Within r2SCAN, the (001) facet of NiLa3 (space group Pnma) (Ni termination above La) is found to have a surface energy of 0.82 J/m2.
A configurationally random alloy of Fe0.5Y0.5Pd3 (space group Pm-3m) was studied in r2SCAN, where its volume equals 15.8 Å³/atom.
Within r2SCAN, the (0001) facet of Fe5Si (space group P-3m1) (Fe termination above Fe and Fe) is found to have a work function of 3.86 eV.
The I(Se) defect in RhSbSe (space group P213) (under the most favorable growth conditions for the defect) was studied in r2SCAN with HSE06 band edges (remark: further charges may be stable), where its formation energy with Fermi level in mid gap equals 1.55 eV.